According to DFT (r2SCAN), an In atom (bonded to 6 O; 2.54 Å from the defect) at interstitial H (charge -1; as a hydroxyl; nearest metals Zn at 2.1 Å, Ga at 2.4 Å, In at 2.5 Å, Zn at 2.6 Å and Zn at 2.7 Å) in amorphous InGaZnO4 (remark: such values missed their lab check, which had only other elements; a learned potential made the glass; metals trap two of the electrons, and in HSE06 such forms are almost never as stable as charge +1; includes a lasting rearrangement of the glass) has a C_Q(¹¹⁵In) of -260 MHz and an electric-field-gradient (EFG) asymmetry η of 0.37.
At the hybrid DFT (HSE06) level, the Hf(Al)-V(Al) complex in wurtzite aluminum nitride (P6₃mc) (ground-state structure at each charge state q) (remark: not checked against measurements) shows a formation enthalpy change ΔHf of the defect (q = -2, EF = E_VBM) at -1.5% hydrostatic volumetric strain of 197 meV, a formation enthalpy change ΔHf of the defect (q = -2, EF = E_VBM) at +1.5% hydrostatic volumetric strain of -207 meV, a change in defect formation energy at -2% biaxial strain in the (001) plane for charge state -2, with the Fermi level at the VBM of 1202 meV, a change in defect formation energy at +2% biaxial strain in the (001) plane for charge state -2, with the Fermi level at the VBM of -1292 meV, a change in defect formation energy at -1% strain under uniaxial stress along [100] for charge state -2, most favorable orientation, Fermi level at the VBM of 214 meV and a change in defect formation energy at +1% strain under uniaxial stress along [100] for charge state -2, most favorable orientation, Fermi level at the VBM of -255 meV.
According to r2SCAN+rVV10, a surface Si atom (bonded to 3 N, and to N of the adsorbate; 0.3 Å below the adsorbate-free surface's top heavy atom) beside intact adsorbed pyridine on pristine β-Si₃N₄(0001) (adsorption density 0.67 nm⁻²) (remark: the surface is metastable, as it has a lower form) has a distance from Si to its nearest bonded N neighbour of 1.73 Å, a Si-N bond length (max) of 1.76 Å and a silicon–nitrogen bond distance to the adsorbate of 1.75 Å.
At the r2SCAN+rVV10 level, a shorted capacitor of tetragonal (P4mm) KNbO3 (001) between Ag(001) electrodes (17 cation planes thick, ending in KO, fcc Ag strained to fit the film, abrupt single-domain model) (remark: not checked against measurements; sensitive to the k-mesh; carriers spilled into the film in r2SCAN+rVV10, so barriers and fields reflect a pinned band edge, not the interface) shows an electric field in the film perpendicular to the interfaces (positive in the polarisation direction) of -2.8 MV/cm.
According to DFT (r2SCAN), interfacial Mn in the Cu(111)/Al₂O₃(0001) coincidence interface (alpha polymorph of Al₂O₃, Al-terminated) (most favorable segregation site, 1 solute per 0.72 nm², supercell with 13:4 surface cells, rotation angle 13.9°, in-plane strains in Al₂O₃ of -4.2% and -4.2%) (remark: an idealized interface, with no sites tried inside the Al2O3) has a distance from the Mn solute to the nearest O atom of 2.00 Å, a distance from the Mn solute to the nearest Cu atom of 2.34 Å, a distance from the Mn solute to the nearest Al atom of 2.73 Å, a Mn solute charge from Bader analysis of 1.10 e, a Hirshfeld magnetic moment on the Mn solute atom of 4.08 μB and a Voronoi volume of the Mn solute of 12.1 Å3.
At the rev-vdW-DF2 with HSE06 band edges level, a Sc(Ge) center in zinc-blende GeSi (Δμi = 0 for all elements, relative to the elemental phases) (remark: not checked against measurements) shows a defect formation energy at mid-gap of 1.70 eV and a lowest-formation-energy charge state at midgap of -1 e.
At the PBE0-D3(BJ) on r2SCAN+rVV10 geometries level, the reaction Si-CH3 + HBr → Si-Br + CH4 of one molecule with one Si-CH3 bond in amorphous SiCN:H with a hydrogen content of 39 at.% (simulation cell Si₃₆N₂₂C₂₈H₅₄) (single site chosen for a low-energy product: bond length 1.87 Å, Si under attack with 2 N and 2 C neighbors, departing C with 3 H and 1 Si neighbors and angles to the bond of 110°, 111° and 113°) (remark: not checked against measurements; the glass is a bond-switching model) shows an E(pre-reaction complex) − E(empty glass) − E(free molecule) of 0.16 eV.
At the PBEsol on HSE06 geometries level, a Ti(Si) center in diamond cubic silicon (Fd-3m) (charge -1, spin 1/2, about D2d symmetry, nucleus: Si with 3 Si at 2.33 to 2.34 Å and 1 Ti at 2.50 Å, 2.5 Å from the atom with the most spin, mean of 4 alike) (remark: sensitive to the k-mesh; the isotropic part lacks core polarization) shows an isotropic hyperfine constant a(²⁹Si) of 17.1 MHz and a ²⁹Si anisotropic HFCC A_aniso (A∥ = A_iso + 2A_aniso) of 0.87 MHz.
According to DFT (r2SCAN), the Cu-doped (10-12)[1-210] symmetric tilt grain boundary in hcp Ru (sitting substitutionally on Ru positions, solute excess counted as 5.84 solute atoms per nm²) has a minimum Cu–Ru separation of 2.50 Å, a d_min(Cu-Cu) of 2.70 Å, a Q_Bader of solute Cu of 0.03 e and an increase in normal expansion over the pure, solute-free grain boundary of -0.19 Å.
At the ωB97M-V/C-PCM//B3LYP-D4 level, aqueous Si-O bond rupture in the Si(NHSiH₃)(OSiH₃)(OH)-OSiH₃ cluster model of Si oxynitride with H₃PO₄ as the etching species (3 added explicit waters, c(etchant) = 1 mol/L, along the associative path) (remark: this method missed its lab check; in ωB97M-V/SMD it lies below a neighboring minimum, so is no barrier from that side) shows a Gibbs free energy of TS2 (2 H transfers) relative to the separated reactants at 25 °C of 59.9 kJ mol⁻¹.
According to LAK on r2SCAN geometries, an O atom (bonded to 2 In and 2 Zn; 2.78 Å from the defect) at an O vacancy holding two H (charge +2; as one H on metal and a hydroxyl; the missing O was bonded to 2 In and 2 Zn; nearest metals In at 2.0 Å, Zn at 2.1 Å, In at 2.7 Å, Zn at 3.3 Å and Zn at 3.4 Å) in amorphous In-Zn mixed oxide with a molar In-to-Zn ratio of 2:1 (remark: such values missed their lab check; a learned potential made the glass) has a ¹⁷O quadrupole coupling constant (C_Q) of -1.87 MHz.
According to r2SCAN+rVV10, the reaction Si-O + HCl → Si-Cl + H-O of one molecule with one Si-O bond in amorphous phase of SiO₂ (3 typical bonds, averaged) (remark: barely checked against measurements; a learned potential made the glass; probably about 0.2 eV too low, to judge by coupled cluster on molecules; at some sites the attacked bond doesn't fully break) has a saddle-point energy (isolated molecule + pristine glass taken as zero) of 1.56 eV and an energy barrier relative to the most stable pre-reaction complex at the bond of 1.82 eV.
At the hybrid DFT (HSE06) level, a Ga vacancy with added 3 H near the interface of amorphous HfO2 on amorphous InGa3Zn2O8 (3.0 Å into the amorphous InGa3Zn2O8 from interface 1) (remark: one site in one model; a metastable level; includes a wider rearrangement of the stack; an unsure charge correction; this method missed its lab check) shows an Et − Ev (+3/+2), a-InGa₃Zn₂O₈ of 1.87 eV and an Et − Ev (+2/0), a-InGa₃Zn₂O₈ of 1.44 eV.
According to DFT (r2SCAN), a metal with a share of the trapped electrons at an O vacancy holding one H (charge -1; with two electrons trapped on metals) in a-InGaZnO (In:Ga:Zn = 5:1:6) (remark: such values missed their lab check; a learned potential made the glass; most sites may ionize in a larger cell; most sites are probably less stable than at charge +1) has a mean absolute ⁶⁷Zn quadrupolar coupling constant C_Q over 5 sites where that atom is Zn of 13.4 MHz, a minimum magnitude of the ⁶⁷Zn quadrupolar coupling constant C_Q over 5 sites where that atom is Zn of 7.9 MHz, a max abs(C_Q) of ⁶⁷Zn over 5 sites where the atom is Zn of 19.0 MHz and a standard deviation (1σ) of the magnitude of the ⁶⁷Zn quadrupolar coupling constant C_Q over 5 Zn sites of 4.6 MHz.
According to hybrid DFT (HSE06), polar orthorhombic (Pca21) HfO2 with Sr on 6.25% of the cation sites and compensating vacancies on 3.12% of the O sites (stress-free, one quasi-random Hf30Sr2O62 cell, single domain, axis 1 the long one and 3 along the polarization as counted from fluorite) (remark: not checked against measurements) has a piezoelectric stress coefficient e33 of -1.23 C/m², a piezoelectric stress coefficient e31 of -1.60 C/m², a piezoelectric stress coefficient e32 of -1.60 C/m², a piezoelectric stress coefficient e15 of -0.42 C/m² and a piezoelectric stress coefficient e24 of 0.37 C/m².
At the RPBE level, pseudomorphic Ta on clean Ti-terminated TiN(111) (remark: the same calculation in r2SCAN+rVV10 missed its lab check on wetting; the slab's magnetism may be an artefact) shows a formation energy per atom of monolayer 1 relative to the unstrained bulk metal (negative = wetting) of 0.22 eV, a formation energy per atom of monolayer 2 relative to the unstrained bulk metal of 0.01 eV, a formation energy per atom of monolayer 3 relative to the unstrained bulk metal of 0.10 eV, a change in surface free energy from the first ML at 0 K, with the metal chemical potential set to the bulk metal of 0.45 J m-2 and a monolayer binding energy per adatom, relative to atoms in vacuum, for the first ML (> 0 if bound) of 7.26 eV.